Simulation summary

We ran PBEsol on tetragonal Na₂TlPS₄ [I4̄2m, tetragonal] (remark: doubtful: the cell is unstable against strain in DFT) and found that its elastic constant C11 is 52.83 GPa, its elastic constant C12 is 19.42 GPa, its elastic constant C13 is 17.13 GPa, its elastic constant C33 is 34.34 GPa and its elastic constant C44 is 4.61 GPa.
We ran PBEsol on the (001) tetragonal ScNi₄As₂ surface [P4₂/mnm, tetragonal] (thickness t = 3.7 Å) and found that its work function is 4.67 eV.